bimolecular gas-phase exchange Ta(CH₃)₂Br₃ + Al(CH₃)₃ → Ta(CH₃)₃Br₂ + Al(CH₃)₂Br by ωB97M-V//ωB97X-D3(BJ) (remark: not checked against measurements) → reaction enthalpy at 298 K -23.0 kJ/mol, Gibbs energy of reaction at 100 °C and 1 bar -23.9 kJ/mol, Gibbs energy of reaction at 200 °C and 1 bar -24.4 kJ/mol, Gibbs energy of reaction at 300 °C and 1 bar -24.9 kJ/mol, Gibbs energy of reaction at 400 °C and 1 bar -25.6 kJ/mol
oxidation of the In–As bond in the InAs cluster model In(OH)₂(H₂O)-AsH₂ by H₂O₂ in aqueous solution, 6 further explicit waters, etchant at 1 mol/L, multistep oxidation by PBE0-D3(BJ)/SMD//B3LYP-D4 (remark: this method missed its lab check; the change with temperature is unreliable; the metal has fewer neighbors than in many solids, so may react far more easily than its film; the metal may hold too few waters; ωB97M-V's barriers on metals are below measured ones) → log10 of the Eyring rate per bond in s⁻¹ (80 °C, 1 mol/L of etchant) -4.2
decomposition of surface-bound CH₃CH₂I to surface-bound C₂H₅ and I on Ru(0001) with 2.9 coadsorbed CH₂CHCH₂ per nm², 1.02 nm² cell by r²SCAN+rVV10//rev-vdW-DF2 (remark: the same calculation in rev-vdW-DF2 missed its lab check on clean surfaces' barriers; the program warned about an electronic state; any barrier to entering the layer is left out) → energy of the transition state relative to the gas-phase reactant -1.25 eV
N1 Nb1 in P6̄m2, substitutional iron on the niobium site (Fe_{Nb}), rich limits set by the pure elements or spontaneous vacancies, ignoring other compounds by PBEsol on r²SCAN geometries (remark: not checked against measurements) → solution energy (Nb-rich, Fe from bulk Fe) 2.83 eV, solution energy (N-rich, Fe from bulk Fe) 0.17 eV
gaseous Hf(CF3)(NMe2)3⁻, doublet, anion of: tris(dimethylamido)(trifluoromethyl)hafnium by ωB97X-D3(BJ) (remark: the ion is at best metastable) → Hirshfeld charge on the Hf atom 0.48 e, Hirshfeld charge on the trifluoromethyl ligand -0.50 e, least positive Hirshfeld charge on one dimethylamido ligand -0.37 e, most positive Hirshfeld charge on one dimethylamido ligand -0.29 e, Hirshfeld spin population on the Hf atom 0.76, Hirshfeld spin population on the trifluoromethyl ligand 0.07
α-Al2O3 in R-3c, Au on Al's site, charge 0, spin 1, about C3 symmetry, nucleus: O with 4 Al at 1.85 to 1.97 Å, 4.75 Å from the atom with the most spin, mean of 3 alike by hybrid DFT (HSE06) → isotropic ¹⁷O hyperfine coupling a -1.71 MHz, axial ¹⁷O hyperfine coupling b (A∥ = a + 2b) -0.85 MHz, quadrupole coupling eQVzz/h of ¹⁷O 2.60 MHz, field-gradient asymmetry η 0.47, net spin on the atom (in its Voronoi cell) 0.009 electrons, net p spin on the atom (in its PAW sphere) 0.007 electrons
zincblende GaAs in F4̄3m, substitutional manganese on the gallium site (Mn_{Ga}), charge 0, spin 2, about C3v symmetry, nucleus: As with 3 Ga at 2.43 to 2.44 Å and 1 Mn at 2.50 Å, 2.5 Å from the atom with the most spin, mean of 3 alike by DD-PBE0 on HSE06 geometries (remark: the isotropic part lacks core polarization) → isotropic ⁷⁵As hyperfine coupling a 9.50 MHz, axial ⁷⁵As hyperfine coupling b (A∥ = a + 2b) -2.79 MHz
3C-SiC, carbon–boron complex (C_{Si}–B_{Si}), 3C polytype, charge 0, spin 1/2, about Cs symmetry, nucleus: Si with 4 C at 1.88 to 1.92 Å, 4.32 Å from the atom with the most spin by r²SCAN on HSE06 geometries → net spin on the atom (in its Voronoi cell) 0.010 electrons